DFT results

## Ti5RhIr6 (Immm)
r²SCAN results
EFG asymmetry (Rh): 0.28

## GeH/BiOBr bilayer
r²SCAN+rVV10 results
E_b: 8.49 meV/Å^2
interlayer dipole step: 0.018 eV

## Sr2MgRuO6 (R-3, no. 148)
r²SCAN results
magnon stiffness: 157 meV Å²
exchange stiffness constant A_ex: 1.0 pJ/m

## tetragonal BaTiO3(100)/hexagonal WSe2(0001) junction
r²SCAN+rVV10 with HSE06 band edges results
valence band step from WSe2 to BaTiO3: -1.90 eV
conduction band step from WSe2 to BaTiO3: -0.01 eV